DFT results

| Compound | Space group | System | Method | Result |
|---|---|---|---|---|
| Sc4IrGa12 | Im-3m, no. 229 | - | r²SCAN | imaginary dielectric function ε_2 (interband only) at 0.5 eV 104; imaginary dielectric function ε_2 (interband only) at 0.75 eV 74; imaginary dielectric function ε_2 (interband only) at 1 eV 40; imaginary dielectric function ε_2 (interband only) at 1.25 eV 43; imaginary dielectric function ε_2 (interband only) at 1.5 eV 37; imaginary dielectric function ε_2 (interband only) at 2 eV 20 |
| PuPoO4 | I41/amd | - | r²SCAN | ab-plane effective electron mass 27 mₑ |
| MoTeSe | P-3m1, no. 164 | - | r2SCAN+rVV10 | V_zz(Se) -9.99 ×10²¹ V/m²; EFG asymmetry parameter η at the Se site 0.00 |
| Fe2TiIn | P4/mmm, no. 123 | - | r²SCAN | worst-axis ρ_0λ 12.5 ×10⁻¹⁶ Ω m²; transport spin polarization P_t 55 % |
| AgH2F3 | C2/c, no. 15 | - | r²SCAN | d_NN(H–F) 1.02 angstrom; d_NN(Ag–F) 2.43 angstrom |
| Sr2N2Br | C2/c | - | r²SCAN | electron effective mass along [010] 0.45 mₑ; electron effective mass at 7° from the c axis 1.3 mₑ; effective mass of conduction electrons along a direction inclined 7° to the reciprocal lattice vector a* 11 mₑ |
| Sc6GeSe2S3 | C2/m, no. 12 | - | r²SCAN | average Sc Bader charge 1.62 e; average Ge Bader charge -1.94 e; average Se Bader charge -1.45 e; average S Bader charge -1.62 e |
| RbMgSbS3 | P21/m | - | r2SCAN+rVV10 | band center ε_3p − E_VBM of occupied S states -1.84 eV |
| ordered Ba0.5Sr0.5Ga0.5Al0.5 | Amm2, no. 38 | - | r²SCAN | absolute value of the nuclear quadrupole coupling constant of strontium 17.0 MHz; highest-frequency Sr NQR line 2.83 MHz; V_zz(Ga) -4.91 ×10²¹ V/m²; EFG asymmetry parameter η at the Ga site 0.82; absolute value of the nuclear quadrupole coupling constant of gallium 20.3 MHz; highest-frequency Ga NQR line 11.2 MHz |
| AgZnIn3 | P2_1/m, no. 11 | - | r²SCAN | d_NN(Ag–Zn) 2.60 angstrom; d_NN(Zn–In) 2.67 angstrom |
| Ca2TiIr3 | P6_3/mmc, no. 194 | - | r²SCAN | formation energy from the elements -0.66 eV atom⁻¹ |
| Ca3Ga4Ge2 | P-62m, no. 189 | - | r²SCAN | d_NN(Ga–Ge) 2.72 angstrom; minimum Ga–Ga interatomic distance 2.81 angstrom; d_NN(Ca–Ga) 2.94 angstrom |
| NiRuAs6 | C2/m, no. 12 | 99Ru Mössbauer effect | r²SCAN | ruthenium isomer shift referenced to metallic ruthenium -0.30 mm/s; Ru quadrupole interaction eQV_zz -0.15 mm/s; V_zz(Ru) -1.91 ×10²¹ V/m²; EFG asymmetry parameter η at the Ru site 0.32 |
| YScPTe | R3m | - | r²SCAN | per-atom electron population of the occupied Y(4d) states 2.1; per-atom electron population of the occupied Sc(3d) states 1.8; mean energy of the filled scandium 3d states measured from the Fermi level -2.72 eV; per-atom electron population of the occupied P(3p) states 4.0; mean energy of the filled phosphorus 3p states measured from the Fermi level -3.21 eV; per-atom electron population of the occupied Te(5s) states 1.7 |
| Y5GaSe5 | C2/m, no. 12 | - | r2SCAN+rVV10 | wavelength at the reflectance minimum 610 nm; reflectance R(λ_dip) 23 % |
| LaSn | Cmcm, no. 63 | - | r²SCAN | calculated band gap including spin-orbit coupling 0.00 eV |